First-principles data

According to B3LYP-D4/C-PCM, the first transition state in the aqueous cleavage of the Si-O bond of Si(OH)3-OCH3 (a cluster model of deposited SiO2) by water (3 further explicit waters, in pure water, associative path; at this point: Si-O forms) has a Si-O bond distance (bond to the leaving group) of 1.677 Å, an imaginary frequency magnitude of 135 cm⁻¹, an incipient Si–O bond length of 2.219 Å and a ∠(forming bond, bond to LG) of 175 degrees.
At the harmonic transition-state theory on rev-vdW-DF2 level, Ta(CH3)Cl* dissociation to Ta(CH3)* + Cl* over ε-TaN(10-11) with N termination (remark: this method missed its lab check on barriers) shows a log10 of the forward rate coefficient in s⁻¹ at 200 °C of 7.3, a log10 of the forward rate coefficient in s⁻¹ at 300 °C of 8.4, a log10 of the forward rate coefficient in s⁻¹ at 400 °C of 9.2 and a base-10 logarithm of the per-site reverse rate constant in s⁻¹ at 300 °C and unit coverages of 8.1.